Calculated properties

Compound  Symmetry  Theory  Result  expt.
TiBr3  Fddd  r²SCAN+rVV10  formation energy -1.43 eV/atom  TiBr3 (phase not stated): formation enthalpy -548.5 kJ/mol (298 K)
Nb2WRe5N12  No. 150  GGA-PBEsol  magnetic moment 0.14 μB/atom  -